DFT results

formula; symmetry; method; result
NaMnNpBr6; P-31c; r²SCAN+U+rVV10; distance to the next valence band of its spin 0.00 eV
TlCoTiS3; P21/m; r²SCAN; distance to the next valence band of its spin 0.20 eV
Cs2KU2Si4O14; P2/m; r²SCAN+U; "distance to the next valence band of its spin 0.19 eV; distance to the valence top of the other spin 1.09 eV"
CsLiFe2I8; P-3; r²SCAN+U+rVV10; distance to the next valence band of its spin 0.00 eV
SrLa2Cr2O7; I4/mmm; r²SCAN+U; distance to the next valence band of its spin 0.00 eV
chromic phosphate (CrPO4); P-1; r²SCAN+U; distance to the next valence band of its spin 0.21 eV
CuPaBO5; C2/c; r²SCAN; distance to the next valence band of its spin 0.00 eV
Ni(OH)Cl; R3m; r²SCAN+U+rVV10; distance to the next valence band of its spin 0.00 eV
SrLaFeTiO6; F-43m; r²SCAN+U; distance to the next valence band of its spin 0.00 eV
Ce3CmZr4O14; R-3m; r²SCAN+U; "distance to the next valence band of its spin 0.00 eV; distance to the valence top of the other spin 2.65 eV"
Cs2Bi2USe6; C2/m; r²SCAN+rVV10; distance to the next valence band of its spin 0.00 eV
In7IrVO8; F-43m; r²SCAN; distance to the next valence band of its spin 1.11 eV
Ba4La2Cu2O9; P-4n2; r²SCAN; distance to the next valence band of its spin 0.00 eV
Co2CrTi3(PO4)6; R3; r²SCAN+U; "distance to the next valence band of its spin 1.97 eV; distance to the valence top of the other spin 2.58 eV"
Ni2ScGeO6; P1; r²SCAN+U; distance to the next valence band of its spin 0.22 eV
Rb2RhTe3O12; R-3m; r²SCAN; distance to the next valence band of its spin 0.24 eV
Mn2V3Sb(PO4)6; P1; r²SCAN+U; "distance to the next valence band of its spin 0.10 eV; distance to the valence top of the other spin 0.07 eV"
chromium orthoniobate (CrNbO4); I41md; r²SCAN+U; distance to the next valence band of its spin 0.07 eV
MgMnB2O5; P-1; r²SCAN+U; distance to the next valence band of its spin 0.01 eV
CaPdF5; Immm; r²SCAN; distance to the next valence band of its spin 1.50 eV
K3RuO4F; I4/mcm; r²SCAN; distance to the next valence band of its spin 0.08 eV
AgCu3F7; P-1; r²SCAN; distance to the next valence band of its spin 0.03 eV
Rb3Cd2MnBr9; P-3m1; r²SCAN+U+rVV10; distance to the next valence band of its spin 0.21 eV
La8Cu3O16; P1; r²SCAN; distance to the next valence band of its spin 0.14 eV
NiCl2·6H2O; C2/m; r²SCAN+U+rVV10; distance to the next valence band of its spin 0.16 eV
K2Nd2PaSe6; C2/m; r²SCAN+rVV10; "distance to the next valence band of its spin 1.77 eV; distance to the valence top of the other spin 1.77 eV"
CsFeAsF6; C2; r²SCAN+U; "distance to the next valence band of its spin 1.81 eV; distance to the valence top of the other spin 1.36 eV"
Fr2TlCeF6; Fm-3m; r²SCAN+U; "distance to the next valence band of its spin 2.73 eV; distance to the valence top of the other spin 2.69 eV"
KTlPaBr6; P-31c; r²SCAN+rVV10; "distance to the next valence band of its spin 0.00 eV; distance to the valence top of the other spin 1.74 eV"
SrNiIrO6; P312; r²SCAN+U; distance to the next valence band of its spin 0.00 eV
LiGdS2; I41/amd; r²SCAN; distance to the next valence band of its spin 0.00 eV
Ba2CmMoO6; P-1; r²SCAN+U; distance to the next valence band of its spin 0.71 eV